With DFT (LDA), we obtain for SnSi₃ in P3m1, trigonal (constrained to the GeSi₃ lattice) a lowest zone-center optical phonon frequency (negative if imaginary) of 22.44 cm^-1.